DFT results

CdZnNa2As2 [P-4m2] by PBEsol => formation enthalpy -0.35 eV per atom